Simulation summary

Cd₂TiSnO₆ (space group R3, no. 146) by PBEsol → mass per unit volume 6.506 g/cc, avg. NN distance rNN 2.025 Å, cell length a 5.380 Å, c-axis length 14.89 Å, mean nearest-neighbour (NN) distance of titanium for a coordination number of 6 1.989 Å, mean nearest-neighbour (NN) distance of tin for a coordination number of 6 2.084 Å
antifluorite Na₂Se, (110) plane strained biaxially by -1% by PBEsol → mass per unit volume 2.698 g/cc, avg. NN distance rNN 2.912 Å, smallest first-neighbour distance of selenium 2.912 Å, distance from selenium to the furthest atom in its first coordination sphere 2.934 Å, strain perpendicular to the (110) plane 0.675 %; vs lab value: unstrained Na2Se (Fm-3m): density 2.62 g/cm³ (298 K)
cubic Na3SbSe4 (space group I-43m), +1% biaxial strain in the (001) plane by r2SCAN → mass per unit volume 3.968 g/cc, avg. NN distance rNN 2.715 Å, smallest first-neighbour distance of antimony 2.494 Å, distance from antimony to the furthest atom in its first coordination sphere 2.494 Å
rock-salt SrS, (001) plane strained biaxially by +0.75% by PBEsol → mass per unit volume 3.692 g/cc, avg. NN distance rNN 2.977 Å, smallest first-neighbour distance of strontium 2.977 Å, distance from strontium to the furthest atom in its first coordination sphere 3.006 Å, strain perpendicular to the (001) plane -0.221 %; vs lab value: unstrained SrS (cubic, Fm-3m): density 3.7 g/cm³ (288 K)